Computed values

r2SCAN with HSE06 band edges predicts that ZnSe(110) with a Ti overlayer (remark: this method failed a lab check: a barrier's change between two contacts on one III–V crystal; this method failed a lab check: a barrier's change between two nitrides or other such compounds on Si or Ge) has a Schottky barrier to the conduction band of 0.462 eV and a Schottky barrier to the valence band of 1.83 eV.
r2SCAN+rVV10 with HSE06 band edges predicts that P21/m MoTe2(001) on P42/mnm ZnF2(100) (remark: this method failed a lab check: a barrier's change between two metals on one substrate) has a Schottky barrier to the conduction band of 1.02 eV and a Schottky barrier to the valence band of 5.13 eV.
r2SCAN+rVV10 with HSE06 band edges gives the Ir₂Si(010)/AlSb(110) interface (remark: this method failed a lab check: a barrier's change between two metals on one substrate) a Schottky barrier to the conduction band of 0.671 eV and a Schottky barrier to the valence band of 0.883 eV.
r2SCAN+rVV10 with HSE06 band edges gives the Ru(101̄1)/1L-WSi₂N₄ junction (remark: this method failed a lab check: a barrier's change between two contacts, against spectra) a Schottky barrier to the conduction band of 0.618 eV and a Schottky barrier to the valence band of 2.08 eV.
r2SCAN+rVV10 with HSE06 band edges gives W(110) on Ta2O5(111) (B-type pentoxide structure) a Schottky barrier to the conduction band of 1.09 eV. Experimentally, W on Ta2O5 has a Schottky barrier for electrons of 1.32 eV (assuming tunnelling mass 0.5 m0; PECVD film, thin WO2.9 layer at interface, Fowler-Nordheim tunnelling).
r2SCAN with HSE06 band edges predicts that BeTe(001) with a Ti₅Si₃ overlayer (remark: this method failed a lab check: a barrier's change between two contacts on one III–V crystal; this method failed a lab check: a barrier's change between two nitrides or other such compounds on Si or Ge) has a Schottky barrier to the conduction band of 2.02 eV and a Schottky barrier to the valence band of 0.392 eV.
r2SCAN+rVV10 with HSE06 band edges predicts that the hexagonal NbN(101̄0)/cubic C(100) interface (remark: this method failed a lab check: a barrier's change between two metals on one substrate) has a Schottky barrier to the conduction band of 3.45 eV and a Schottky barrier to the valence band of 1.85 eV.
r2SCAN with HSE06 band edges predicts that CoSi on ZnS(110) (remark: this method failed a lab check: a barrier's change between two contacts on one III–V crystal; this method failed a lab check: a barrier's change between two nitrides or other such compounds on Si or Ge) has a Schottky barrier to the conduction band of 1.41 eV and a Schottky barrier to the valence band of 1.95 eV.
r2SCAN+rVV10 with HSE06 band edges gives the YP(100)/ZnSe(100) interface (remark: this method failed a lab check: a barrier's change between two metals on one substrate) a Schottky barrier to the conduction band of 1.38 eV and a Schottky barrier to the valence band of 0.957 eV.
r2SCAN+rVV10 with HSE06 band edges gives the Ta₂N(101̄0)/GaPO₄(101̄0) interface (remark: this method failed a lab check: a barrier's change between two metals on one substrate) a Schottky barrier to the conduction band of 0.492 eV and a Schottky barrier to the valence band of 6.22 eV.
r2SCAN+rVV10 with HSE06 band edges gives the Pt₂Si(100)/monoclinic HfO₂(111) interface (remark: this method failed a lab check: a barrier's change between two metals on one substrate) a Schottky barrier to the conduction band of 2.02 eV and a Schottky barrier to the valence band of 3.64 eV.
r2SCAN with HSE06 band edges gives Cd₂SeTe(001) with an AuGa₂ overlayer (remark: this method failed a lab check: a barrier's change between two contacts on one III–V crystal; this method failed a lab check: a barrier's change between two nitrides or other such compounds on Si or Ge) a Schottky barrier to the conduction band of 0.0724 eV and a Schottky barrier to the valence band of 1.02 eV.